Task: estimate the DD-r2SCAN result for W on Si's site in diamond cubic Si [Fd-3m] (in its lowest form at each charge).
Answer: one third of the trace of the isotropic elastic dipole tensor, Tr(P)/3, in the 0 charge state (positive if the defect expands the lattice) 4.0 eV

Task: estimate the r²SCAN result for a tungsten interstitial defect (W_i) in α-germanium (lowest-energy state along the hop path) (remark: a rival form or path lies close; this method missed its lab check).
Answer: one third of the trace of the isotropic elastic dipole tensor, Tr(P)/3, in the 0 charge state (positive if the defect expands the lattice) 4.3 eV

Task: estimate the r²SCAN result for a lithium interstitial defect (Li_i) in cubic aluminium arsenide (lowest-energy state along the hop path) (remark: not checked against measurements).
Answer: diagonal component of the isotropic elastic dipole tensor, P_11 = P_22 = P_33 (charge state +1, E_F at VBM, positive for lattice expansion) 3.3 eV

Task: estimate the PBEsol result for a substitutional zinc dopant (Zn_Cu) in fcc copper (remark: this method missed its lab check).
Answer: diagonal component of the isotropic elastic dipole tensor, P_11 = P_22 = P_33 (positive for lattice expansion) 1.9 eV

Task: estimate the RPBE result for silver replacing aluminum (Ag_Al) in B2 ruthenium monoaluminide [Pm-3m] (remark: not checked against measurements).
Answer: diagonal component of the isotropic elastic dipole tensor, P_11 = P_22 = P_33 (positive for lattice expansion) 5.8 eV

Q: What does r²SCAN give for a substitutional titanium dopant (Ti_Ta) in body-centered cubic elemental tantalum (remark: the same calculation in PBEsol missed its lab check)?
A: The diagonal component of the isotropic elastic dipole tensor, P_11 = P_22 = P_33 (positive for lattice expansion) is -1.3 eV.

Q: What does DD-r2SCAN give for Al on Mg's site in MgO [Fm-3m] (in its lowest form at each charge) (remark: not checked against measurements)?
A: The diagonal component of the isotropic elastic dipole tensor, P_11 = P_22 = P_33 (charge state +1, E_F at VBM, positive for lattice expansion) is -3.8 eV.

Q: What does DD-r2SCAN give for a substitutional germanium dopant (Ge_C) in carbon [Fd-3m] (lowest formation energy configuration for each q)?
A: The one third of the trace of the isotropic elastic dipole tensor, Tr(P)/3, in the 0 charge state (positive if the defect expands the lattice) is 31.9 eV.